ordered SnS₁.₇₅Te₀.₂₅ (R3m, no. 160), In_Sn (next to 6 S), on 1 of 8 sublattice sites by revPBE+D3(BJ) (remark: doubtful: it includes the strain energy of another functional's geometry) → ΔE_sub 0.24 eV
ordered Al₀.₇₅Ga₀.₂₅H₃ (R3̄m, no. 166) by DFT-r2SCAN → cell volume per atom 11.7 Å3/atom